Computed values

We ran one-shot HSE06 on r2SCAN+rVV10 orbitals and geometries on a substrate-free ZrO₂ film with a thickness of 6 cation layers, cut parallel to the (100) plane of the polar Pca21 crystal (polar axis c, 1×2 cell, bare, doped with 1 Al for Zr and 1 F for O per 51 Å² cell, dopants in the middle layers) (remark: not checked against measurements; the doped film is only metastable) and found that its solution energy (taking up corundum and HF and giving off monoclinic ZrO2 and H2O) is -0.018 eV per Al.